Calculated properties

PBEsol run on Mg2SiTe4 [#121] finished: elastic constant C33 = 23.89 GPa, elastic constant C44 = 14.39 GPa, Poisson's ratio (Voigt–Reuss–Hill average) = 0.335, polycrystalline P-wave velocity = 2.861 km s⁻¹, transverse acoustic velocity vT in polycrystalline form = 1.425 km s⁻¹, Debye characteristic temperature from elastic data = 147.8 K
PBEsol run on Cr3Ni [Pm-3n], -1% biaxial strain in the (001) plane finished: V/N = 10.8 Å^3/atom